orthorhombic Hf$_3$Nb$_2$WN$_6$ (space group No. 65) by DFT (PBEsol) → electronic density of states near the Fermi level (within about 0.4 eV) 0.433 states/eV per atom